Computed values

According to HSE06 on r2SCAN geometries, an O atom (bonded to 1 In, 1 Ga and 1 Zn; 3.89 Å from the defect) at interstitial H (charge -1; as a hydroxyl; nearest metals Zn at 2.4 Å, Zn at 2.5 Å, Zn at 2.6 Å, In at 3.3 Å and Ga at 3.4 Å) in amorphous InGaZnO4 of low density (5.53 g/cm³) (remark: such values missed their lab check; a learned potential made the glass; it may ionize in a larger cell; metals trap two of the electrons, and in HSE06 such forms are almost never as stable as charge +1; includes a lasting rearrangement of the glass; the sign means little, as η is near 1) has a ¹⁷O quadrupolar coupling constant C_Q of -5.40 MHz.